DFT results

compound	symmetry	case	theory	remark	result
RuTi intermetallic	Pm-3m	point defect Al_Ru	RPBE on r²SCAN geometries	not checked against measurements	Al impurity formation energy, referenced to bulk Al and bulk Ru 0.91 eV
an extra Al atom in amorphous Ru70Ta30	-	relaxed from the largest voids, mean over sites	PBEsol on r²SCAN geometries	not checked against measurements; a learned potential made the glass	formation energy with μ_Al = E(bulk Al) -0.70 eV; saddle-point energy of the lowest-barrier hop relative to bulk Al 0.65 eV